DFT results

Within r2SCAN, NbRuSr2O6 (P4/mmm, tetragonal) is found to have a density of states within about 0.2 eV of the Fermi level of 0.178 states/eV per atom and a largest spin moment on one atom of 0.941 μB.
PbGe3 (C2/m, monoclinic) was studied in PBEsol, where its density of states within about 0.2 eV of the Fermi level equals 0.130 states/eV per atom.
Within PW91, AlCu2Pt (R-3m, rhombohedral) is found to have a density of states within about 0.2 eV of the Fermi level of 0.288 states/eV per atom.
Within WC, V2PtP2Br2 (C2/m, monoclinic) is found to have a density of states within about 0.2 eV of the Fermi level of 0.517 states/eV per atom.
Co7GeSi (P3m1, trigonal) was studied in WC, where its density of states within about 0.2 eV of the Fermi level equals 1.165 states/eV per atom, its spin polarisation near the Fermi level equals -60.08 % and its largest spin moment on one atom equals 1.569 μB.
NbTiCN (P4/mmm, tetragonal) was studied in PBEsol, where its density of states within about 0.2 eV of the Fermi level equals 0.372 states/eV per atom and its mean Fermi velocity equals 7.443 10⁵ m/s.
SnPbLa2O6 (P4/mmm, tetragonal) was studied in r2SCAN (remark: doubtful), where its density of states within about 0.2 eV of the Fermi level equals 0.637 states/eV per atom.
ZnSiP2 (P3m1) was studied in PBEsol, where its density of states within about 0.2 eV of the Fermi level equals 0.227 states/eV per atom and its mean Fermi velocity equals 3.709 10⁵ m/s.